First-principles data

## TiN(100) on top of Al₄CO₄(010)
r2SCAN+rVV10 with HSE06 band edges results
remark: this method failed a lab check: a barrier's change between two metals on one substrate
n-type Schottky barrier: 1.30 eV
p-type Schottky barrier: 3.91 eV

## Pt3W on amorphous HfO2
r2SCAN results
remark: a learned potential made the glass; this method failed a lab check: effective work function on HfO₂
effective work function: 4.61 eV